First-principles data

hexagonal gallium monophosphide, neutral gallium vacancy defect (Vac(Ga)), 36-atom supercell, Ga-rich conditions by GGA-PBE (remark: doubtful) → E_f 4.1 eV
kotulskite (palladium monotelluride), silver atom occupying a palladium lattice site (Ag(Pd)), on 1 of 16 sublattice sites by r²SCAN → electronic DOS in a window of about ±0.4 eV centered on the Fermi energy 0.499 states/eV per atom
HfO6Sr2Ti (space group I4/m, #87) by GGA-PBE (remark: doubtful: it includes the strain energy of another functional's geometry) → E_f -3.3 eV atom⁻¹
Cd2SeTe2Zn (11-20) (space group P3m1, #156), slab thickness = 8.8 Å by WC → electron affinity (EA) 3.8 eV
InN4Sc2Y (space group I-4m2, #119) by GGA-PBE → unit-cell edge length a 4.674 Å, cell length c 9.328 Å, D_calc 5.698 g/cm3, average nearest-neighbor distance 2.260 Å, shortest interatomic contact 2.217 Å
GaIn3Te4 (space group Pm, #6), 2D slab, 1-layer by HSE06@PBE → calculated E_gap 2.0 eV
CaLiP (space group P31m, #157), zinc atom occupying a lithium lattice site (Zn(Li)), on 1 of 9 sublattice sites by AM05 (remark: doubtful: it includes the strain energy of another functional's geometry) → substitutional energy 1.6 eV
MoW2 (100) (space group C2/m, #12), slab thickness = 9.5 Å by r²SCAN (remark: doubtful: it includes the strain energy of another functional's geometry) → specific surface energy 3.9 J m-2
tetragonal AISe (110), slab thickness = 8.6 Å by r²SCAN → electron affinity (EA) 4.5 eV
lithium gallium disulfide (space group Pmn21, #31) by MACE-MPA-0+D3(BJ) (machine-learned potential) → min. optical phonon freq. at Γ (imag. as negative) 76.04 cm-1
GeSi2 (space group Imm2, #44), neutral germanium-on-silicon antisite (Ge(Si)) (next to 4 Si), 30-atom supercell, Si-rich conditions by r²SCAN → E_f 0.0 eV
NbSi2Zr (11-20) (space group R-3m, #166), slab thickness = 5.6 Å by GGA-PBE → average nearest-neighbor distance 2.538 Å, film thickness (nucleus to nucleus) 4.048 Å, shortest interatomic contact 2.454 Å
AgLi (10-10) (space group R-3m, #166), slab thickness = 4.2 Å by GGA-PBE → specific surface energy 0.7 J m-2
F6KTiTl (space group P3m1, #156) by GGA-PBEsol → harmonic average of the effective mass of holes over crystal directions 1.980 m0, G_VRH 10.46 GPa, modulus of elasticity (Hill average) 28.09 GPa, highest Γ-point phonon frequency of the simulation cell 582.3 cm-1, mixing enthalpy with respect to P-3m1 K2TiF6 and P-3m1 Tl2TiF6 3.514 meV atom⁻¹, polycrystalline Poisson's ratio ν (Hill average) 0.342
AgIn3Ni (space group P3m1, #156) by GGA-PBE → electronic DOS in a window of about ±0.2 eV centered on the Fermi energy 0.286 states/eV per atom
K2Pb2Si2O7 (space group P-3), (10-10) surface, 14.9 Å film by r²SCAN → calculated smallest direct gap 3.538 eV